amorphous HfO2 film surface with an areal OH density of 6.7/nm², tricarbonyl(trimethylenemethane)ruthenium adsorbed on a full inhibitor layer of acetylacetone (enol) (bound by Hacac + OH* → C5H7O2* + H2O; 3.3 per nm²), at a gas pressure of 10 Pa, in a 1.19 nm² simulation cell by transition-state theory on optB88-vdW//r²SCAN+rVV10 (remark: not checked against measurements; one patch of a glass that a learned potential made; with estimated vibrations) => log10 of the equilibrium fractional coverage by the intact molecule, ignoring reactions (250 °C) -7.5
gaseous AsHMe2, name: dimethylarsine by ωB97M-V//ωB97X-D3(BJ) => As 4p share of the orbital emptied by vertical ionization 64 %, As 4s share of the orbital emptied by vertical ionization 14 %, C 2p share of the orbital emptied by vertical ionization 12 %, H 1s share of the orbital emptied by vertical ionization 9 %, root-mean-square radius of the orbital emptied by vertical ionization 1.7 Å
substitutional W at a lattice site 4.5 Å below the stepped Rh(211) surface by BEEF-vdW on rescaled rev-vdW-DF2 geometries (remark: the same calculation in rev-vdW-DF2 missed its lab check on pure metals) => substitution energy (W taken from solid W, Rh returned to solid Rh) -0.86 eV
clean Si(001)-2×1 at an in-plane strain of −3.0%, reaction Si2H6(g) → SiH3* + SiH3* (dissociative adsorption; the two halves go to facing atoms of two dimer rows) at whichever two nearby dimer atoms give the lowest path (bare Si and bare Si), 2.22 nm² surface cell by transition-state theory on r²SCAN+rVV10 (remark: this method missed its lab check on barriers; a state with two lone dangling bonds may have a lower, spin-polarized form) => log10 of the rate of crossing the barrier in s⁻¹ (from the gas at 1 Torr, per free site, 400 °C) 1.8, log10 of the rate of crossing the barrier in s⁻¹ (from the gas at 1 Torr, per free site, 600 °C) 1.8, log10 of the rate of crossing the barrier in s⁻¹ (from the gas at 1 Torr, per free site, 800 °C) 1.9, log10 of the rate of crossing the barrier in s⁻¹ (from the gas at 1 Torr, per free site, 1000 °C) 2.0, log10 of the rate constant of crossing the barrier in s⁻¹ (from the adsorbed state, 400 °C) 8.1, log10 of the rate constant of crossing the barrier in s⁻¹ (from the adsorbed state, 600 °C) 9.1
α-cristobalite SiO2(101) with 4.9 single Si-OH groups per nm², reaction O-H* + SiPh(OMe)3 → O-SiPh(OMe)2* + MeOH (first ligand exchange), 1.63 nm² surface cell by r²SCAN+rVV10 => lower bound on the transition state's imaginary frequency 927 cm-1
glassy InGaZnO4, O atom (bonded to 2 In, 1 Ga and 1 Zn; 2.86 Å from the defect) at an O vacancy (charge +2; the missing O was bonded to 2 In and 2 Zn; nearest metals Zn at 2.0 Å, In at 2.2 Å, In at 2.5 Å, Zn at 2.6 Å and Ga at 3.1 Å) by LAK on r²SCAN geometries (remark: such values missed their lab check; a learned potential made the glass; includes a lasting rearrangement of the glass) => quadrupole coupling C_Q of ¹⁷O -1.28 MHz
gaseous HfF2(NMe2)2, name: bis(dimethylamido)difluorohafnium by ωB97X-D3(BJ) => N-Hf-N angle 106 degrees
gas-phase reaction HfCl4 + Si(NH2)(OSiH3)3 → Hf(NHSi(OSiH3)3)Cl3 + HCl, second reactant: a molecular model of an amino group on oxide; surface modeled: silicon oxynitride by r²SCAN-D4//ωB97X-D3(BJ) (remark: not checked against measurements; the pair has a much lower bound form, so the molecule may stay on the site instead; the new group bends back onto the metal, which a surface may not allow) => reaction enthalpy at 298 K 34.8 kJ/mol
Al(C2H5)Cp adsorbed on Al/Ni-terminated NiAl(110) by RPBE//rev-vdW-DF2 (remark: the same calculation in rev-vdW-DF2 missed its lab check) => formation energy (against Al(s), CH4(g) and H2(g)) 7.92 eV
c-boron nitride, substitutional Ni on the B site, uncharged, 3 unpaired e⁻ by HSE06 (remark: its small supercell probably lowers the symmetry; from a small supercell, whose images affect the defect strongly) => on-site force constant of Ni (softest direction) 33.1 eV/Å², on-site force constant of Ni (intermediate direction) 33.1 eV/Å², on-site force constant of Ni (stiffest direction) 33.4 eV/Å²
surface reaction CCHCHCCCHO(ads) + O(ads) → CCHCHCCCO(ads) + OH(ads) on Mo(111) by harmonic transition-state theory on rev-vdW-DF2 (remark: this method missed its lab check on barriers) => log10 of the forward rate constant in s⁻¹ (200 °C, per site at unit coverages) 0.3, log10 of the forward rate constant in s⁻¹ (300 °C, per site at unit coverages) 2.6, log10 of the forward rate constant in s⁻¹ (400 °C, per site at unit coverages) 4.2, log10 of the backward rate constant in s⁻¹ (300 °C, per site at unit coverages) 5.0
CH3CH2CH2CH3/Ru(0001) by optB88-vdW//rev-vdW-DF2 (remark: the same calculation in rev-vdW-DF2 missed its lab check on binding energies) => harmonic free energy of adsorption at 10 Pa (200 °C) 0.50 eV, harmonic free energy of adsorption at 10 Pa (300 °C) 0.73 eV, harmonic free energy of adsorption at 10 Pa (400 °C) 0.96 eV
acid-mediated (H3O⁺) hydrolytic rupture of the Si–O bond in the oxidized-SiGe model compound Si(OH)3-OGe(OH)3 in water, associative pathway, 3 additional explicit waters, etchant concentration 1 mol/L by LC-ωPBE-D3(BJ)/SMD//B3LYP-D4 (remark: this method missed its lab check; probably too high, as the hydronium must stay beside the bond) => Gibbs energy of the reactant complex relative to the separated reactants (25 °C) 25.9 kJ/mol, Gibbs energy of the first transition state relative to the separated reactants (Si-O forms and H transfer, 25 °C) 82.3 kJ/mol, Gibbs energy of the first intermediate relative to the separated reactants (adduct, 25 °C) 82.2 kJ/mol, Gibbs energy of the second intermediate relative to the separated reactants (adduct, 25 °C) 88.0 kJ/mol, Gibbs energy of the product complex relative to the separated reactants (25 °C) 43.0 kJ/mol
ZrO2 in the polar orthorhombic Pca2_1 structure with Mo replacing 6.25% of the cations and 3.12% of the cation sites left empty for charge compensation, fully relaxed Zr29Mo2O64 supercell, one special quasi-random structure by HSE06 (remark: not checked against measurements) => Hill bulk modulus 144 GPa, Hill shear modulus 85 GPa
the intermediate in the aqueous cleavage of the In-O bond of In(OH)2(H2O)-OSn(OH)3 (a cluster model of an oxide of In, Ga, Zn or Sn, such as IGZO or ITO) by HCl, 3 further explicit waters, etchant at 1 mol/L, its parts already together, a path on which the metal first binds the new group; at this point: with the bond whole and a new group other than water on the metal by ωB97M-V/SMD//B3LYP-D4 => In-O Wiberg bond order (bond to the leaving group) 0.34, intrinsic atomic orbital charge on the central In 1.46 e, intrinsic atomic orbital charge on the leaving O -0.87 e, In-Cl Wiberg bond order (new bond) 0.63
methyl-terminated OSG (SiCOH) with Me/Si ≈ 0.33 (Si30C10O55H30 cell), reaction Si-CH3 + HCl → Si-Cl + CH4 of one molecule with one Si-CH3 bond, single typical site: bond length 1.83 Å, Si under attack with 3 O and 1 C neighbors, departing C with 3 H and 1 Si neighbors and angles to the bond of 110°, 110° and 112° by PBE0-D3(BJ) on r²SCAN+rVV10 geometries (remark: not checked against measurements; the glass is a bond-switching model) => energy of the molecule beside the bond before it reacts (relative to the free gas and the empty glass) -0.07 eV
single Si atom on freestanding graphene with one N-substituted nanopore (six-carbon ring removed, all 6 rim C atoms replaced) by r²SCAN+rVV10 (remark: r2SCAN+rVV10 missed the one such barrier measured; the atom falls into the opening, which then holds it) => barrier to pass through the sheet from where it lands 0.00 eV
hexafluoroacetylacetone (enol) adsorbed on bare Ni(111), undissociated, 1.20 molecules/nm² by rev-vdW-DF2 (remark: the same calculation in r2SCAN+rVV10 missed its lab check) => adsorption energy (negative if bound) -1.38 eV
gaseous TaO(NH2), name: amidooxotantalum by ωB97X-D3(BJ) => zero-point energy 0.755 eV, lowest harmonic wavenumber 206 cm-1, highest harmonic wavenumber 3675 cm-1
gaseous LaFCl2 by PBE0-D3(BJ) => dipole moment 2.84 D, HOMO energy -8.71 eV, calculated HOMO-LUMO gap 6.37 eV, zero-point energy 8.2 kJ/mol, standard entropy at 298 K 355 J/(mol K), harmonic wavenumber of the strongest infrared band 540 cm-1
antipolar orthorhombic (Pbca) HfO2 with Sr on 3.12% of the cation sites and compensating vacancies on 1.56% of the O sites, clamped to the polar phase's (001) plane at -2% biaxial strain, in its own lowest orientation, one quasi-random Hf31SrO63 cell by PBEsol (remark: not checked against measurements) => shortest edge of the pseudocubic cell 4.922 Å, middle edge of the pseudocubic cell 5.135 Å, longest edge of the pseudocubic cell 5.245 Å
a shorted capacitor of polar (Pca21) Hf0.5Zr0.5O2 (001) between Mo(110) electrodes, 8 cation planes thick, ordered alloy, bcc Mo strained to fit the film, abrupt single-domain model, polarization counted from cubic fluorite, with Ta in place of all the outermost cations and 1/2 O added for each outermost cation at its top interface by RPBE on r²SCAN+rVV10 geometries (remark: not checked against measurements) => difference between the polarities in the two interfaces' mean electron barrier (polarized up minus down) -0.29 eV, energy difference between the polarities (polarized up minus down) -0.28 J/m²
amorphous In-Ga-Zn-O (In:Ga:Zn = 3:1:1), In atom (bonded to 5 O; 3.53 Å from the defect) at interstitial H (charge +1; as a hydroxyl; nearest metals Ga at 2.5 Å, Zn at 2.6 Å, In at 2.7 Å, In at 2.9 Å and In at 3.1 Å) by HSE06 on r²SCAN geometries (remark: such values missed their lab check, which had only other elements; a learned potential made the glass) => quadrupole coupling C_Q of ¹¹⁵In -302 MHz
the Σ5 (110)/(7-10)[001] asymmetric tilt grain boundary in fcc Al by r2SCAN (remark: not checked against measurements) => work of separation 1.60 J/m²